Compound, Space group, System, Method, Result
Co8Ag, I4/mmm, -, EAM (force field), volume 12 Å³ per atom
Mo₃RuIrPt, No. 38, under 12 GPa pressure, r2SCAN, longest distance from Pt to its first shell of neighbours 2.802 Å; change in volume -3.571 %